LDA gives V-doped rutile TiO2 (4 V on Ti sites and 1 Ti vacancy per 12 formula units) (energetically most favorable arrangement found, stress-free (P1), referred to the ideal rutile cell with a ≤ b) (remark: not checked against measurements; undoped rutile TiO2 comes out much too soft; includes local shifts around the defects) a mean Ti polar displacement ⟨ua⟩ of 0.009 Å, an average Ti polar off-centering along b of 0.057 Å and an average polar displacement of Ti along c of 0.032 Å.